DFT results

| Crystal | Space group | Case | measured | Theory | Result |
|---|---|---|---|---|---|
| InGaP$_2$ | Pmc2$_1$ | - | Ga0.5In0.5P (alloy, F-43m): band gap = 1.92 eV (298 K, totally disordered alloy, near 1:1 Ga:In) | DFT-HSE06 | calculated lowest direct bandgap 1.852 eV |
| HfSbTe | C2/m | neutral antimony vacancy defect (Vac$_{\mathrm{Sb}}$), 30 atoms/cell | - | DFT-PBEsol | density of states N(E) averaged over approximately E$_F$ ± 0.4 eV 0.302 states/eV per atom |
| Ba$_3$SrSe$_3$Te | Pmmm | - | - | DFT-PBEsol | G$_{VRH}$ 22.29 GPa; Young's modulus (Voigt–Reuss–Hill average) 56.12 GPa; mixing energy relative to Ba$_4$Se$_3$Te and Sr$_4$Se$_3$Te in the Pmmm structure 12.85 meV per atom; ν$_{VRH}$ 0.259; speed of sound (longitudinal, polycrystalline) 3.688 km s⁻¹; v$_t$ (polycrystal) 2.103 km s⁻¹ |
| Au$_4$In$_2$SnSb | I4/mmm | - | - | MACE-MPA-0 (machine-learned potential) | elastic stiffness c44 2.33 GPa; ν$_{VRH}$ 0.419 |